Calculated properties

Task: estimate the TASK result for O_i near the a-Al2O3/a-InGaZnO4 interface (1.5 Å into the amorphous InGaZnO4 from interface 2, bonded to 1 In + 2 O at charge +2, bonded to 1 Al + 1 Ga + 1 In + 1 Zn at charge -2) (remark: one site in one model; a metastable level in HSE06; the glass itself may hold the carrier; its depth differs with its charge; the same calculation in HSE06 missed its lab check).
Answer: thermodynamic transition level ε(0/-1) relative to the valence band maximum of amorphous InGaZnO4 0.71 eV

Task: estimate the CCSD(T)//ωB97X-D3(BJ) result for the gas-phase reaction Hf(OH)2Cl2 + H2O → Hf(OH)3Cl + HCl (remark: the same calculation in ωB97M-V missed its lab check on activation energies; the saddle lies below the separated products; its basis overbinds saddles with such heavy atoms, so the barrier is probably too low).
Answer: activation enthalpy at 298 K relative to the separated reactants on the singlet surface 18.7 kJ/mol

Q: What does r2SCAN meta-GGA give for an O atom (bonded to 3 In at 2.05 to 2.15 Å) (the higher in coupling of 2 such) in In2O3 (amorphous) (non-defective cell, melt-quench realization 7) (remark: such values missed their lab check; a learned potential made the glass)?
A: The ¹⁷O C_Q is 5.45 MHz and the quadrupole asymmetry parameter η is 0.83.

Task: estimate the PBE0-D3(BJ) on r2SCAN+rVV10 geometries result for the reaction Ge-S + HBr → Ge-Br + H-S of one molecule with one Ge-S bond in amorphous phase of GeS2 (site selected as typical, Ge–S distance 2.22 Å, first shell of 4 S for the attacked Ge and 2 Ge for the leaving S, Ge–S–Ge = 106°) (remark: not checked against measurements; a learned potential made the glass).
Answer: ΔE(free molecule + empty glass → pre-reaction complex) -0.42 eV

Q: What does r2SCAN-D4//ωB97X-D3(BJ) give for the gas-phase ligand exchange between Cu(acac)2 and BCl3 yielding Cu(acac)Cl and BCl2OC(CH3)(CHC(CH3)(O)) (acac: acetylacetonate) (remark: not checked against measurements)?
A: The enthalpy of reaction at 298 K is -74.6 kJ/mol.

Q: What does r2SCAN+rVV10 give for oxygen-deficient layered hexagonal Zn0.67Mg0.33O (no buckling allowed) with Li at a cation fraction of 8.33% compensated by vacancies at 4.17% of the oxygen positions (no applied stress, one SQS realization with cell contents Zn28Mg16Li4O46)?
A: The ECN(O) is 4.6 and the average bond length l_av of O is 2.020 Å.

Q: What does r2SCAN meta-GGA give for a missing gallium atom neighboring a cadmium-for-gallium substitution in GaP (charge state -2)?
A: The Ga Bader charge (mean of 2 atoms, 4.2 Å from defect centre) is 0.77 e, the atoms-in-molecules (AIM) charge of one phosphorus atom 4.2 Å from the defect's center is -0.80 e, the Ga Bader charge (mean of 2 atoms, 4.9 Å from defect centre) is 0.77 e and the atoms-in-molecules (AIM) charge of one gallium atom 5.3 Å from the defect's center is 0.79 e.

Q: What does rev-vdW-DF2 give for the reaction Ir(hfac)(CO)2* → Ir(CO)2* + hfac* on Ir(211) precovered with 5.5 CH3 per nm² (1.82 nm² cell, hfac: hexafluoroacetylacetonate) (remark: this method missed its lab check on clean surfaces' barriers)?
A: The E_TS − E_IS, with the adsorbed reactant as initial state is 0.48 eV, the E_TS − E(gas-phase reactant) is -2.17 eV and the transition-state energy relative to that on the clean surface, both referenced to the gas phase is 1.73 eV.

Q: What does HSE06 hybrid DFT give for Li on B's site in cubic BAs [F-43m]?
A: The E_ZPL (electron capture, initial charge -1) is 0.98 eV, the E_rel (e⁻ capture at q = -1) is 0.18 eV, the ⟨ħω⟩ (e⁻ capture, initial q = -1) is 65 meV, the lower limit on the Huang–Rhys factor for electron capture by a center of charge -1 is 2.8, the classical barrier for nonradiative electron capture in the -1 charge state is 0.87 eV and the luminescence band maximum for radiative capture of an electron by the defect with charge -1 is 0.80 eV.

Task: estimate the r2SCAN on HSE06 geometries result for S on C's site in C [Fd-3m] (charge -1, spin 1/2, about C2v symmetry, nucleus: S with 4 C at 1.71 to 1.80 Å, part of the defect and with the most spin) (remark: probably depends on the cell's size; the isotropic part lacks core polarization).
Answer: ³³S Fermi contact hyperfine coupling 31.7 MHz and uniaxial hyperfine constant (A∥ − a)/2 of sulfur-33 24.3 MHz

Q: What does r2SCAN+rVV10 give for a vacuum-separated HfO2 (100) slab containing 6 cation planes and constructed from the antipolar orthorhombic structure (space group Pbca) (Miller indices refer to a 10.0 × 5.2 × 5.0 Å cell, 2 O per 26 Å² cell on each surface replaced by 2 F each) (remark: not checked against measurements; the bare film is only metastable)?
A: The energy of the exchange reaction between the bare film and HF, evolving H2O, per O replaced by 2 F (negative if exothermic) is -2.726 eV and the ionisation energy change ΔIE from the bare film (bulk band-edge reference, two-face average) is -0.09 eV.

Q: What does transition-state theory with Eckart tunneling on r2SCAN-D4//ωB97X-D3(BJ) (ωB97X-V for some structures) give for RuCl2(CO)3 + SiF2 → Ru(SiClF2)Cl(CO)3 (insertion, gas phase) (remark: the same calculation in ωB97M-V missed its lab check on rates; in ωB97M-V at 300 °C it's limited by collisions, so only an upper bound; part of the path wasn't followed, so the barrier may be higher; overstated, as the saddle lies below the reactants; may be far slower at low pressure)?
A: The log₁₀ of the rate coefficient in cm³ molecule⁻¹ s⁻¹ at 100 °C in the high-pressure limit is -9.5, the log₁₀ of the rate coefficient in cm³ molecule⁻¹ s⁻¹ at 200 °C in the high-pressure limit is -9.5, the log₁₀ of the rate coefficient in cm³ molecule⁻¹ s⁻¹ at 300 °C in the high-pressure limit is -9.4 and the log₁₀ of the rate coefficient in cm³ molecule⁻¹ s⁻¹ at 400 °C in the high-pressure limit is -9.4.

Task: estimate the r2SCAN+rVV10 result for a single In adatom on bare GaN(10-10) (remark: this method missed its lab check on barriers; the search for paths was incomplete; a saddle lies slightly off the traced path; a lower route may have been missed).
Answer: activation energy for adatom hopping along the easiest direction 0.320 eV

Task: estimate the LDA on r2SCAN+rVV10 geometries result for a shorted capacitor of polar (Pca21) HfO2 (001) between W(110) electrodes (8 cation planes thick, bcc W strained to fit the film, abrupt single-domain model, polarization counted from cubic fluorite, with 1/2 O removed and 1/2 N added for each outermost cation at its top interface, polarized toward the top interface) (remark: the same calculation in HSE06 missed its lab check).
Answer: Schottky barrier for electrons Φ_Bn (P away from the contact) 1.38 eV, electron barrier height for polarization directed toward the interface 1.11 eV, depth of the valence-band maximum below the electrode Fermi level (P away from the interface) 2.90 eV and hole Schottky barrier height with polarization pointing toward the interface 3.18 eV

Q: What does r2SCAN on r2SCAN+rVV10 geometries give for a surface N atom (bonded to 5 Ti, and to Ti of the adsorbate; level with the adsorbate-free surface's top heavy atom) beside the adsorbed product of the step Ti(OiPr)4 → Ti(OiPr)3* + OiPr* on bare TiN(100) (coverage 0.86 per nm²) (remark: not fully relaxed in its magnetic state; the product may have lower forms)?
A: The N Bader charge (ground state) is -1.80 e.

Task: estimate the HISS result for a vacancy of Si next to interstitial H in alpha-quartz SiO2 [P3221] (net spin 1 μB at charge 0 and 0 μB at charge -1, in a metastable form at charge 0 and -1) (remark: from an extrapolated curve; such barriers missed their lab check, and real ones can be far lower).
Answer: classical hole-capture energy barrier from the crossing of the configuration-coordinate curves, initial charge -1 0.61 eV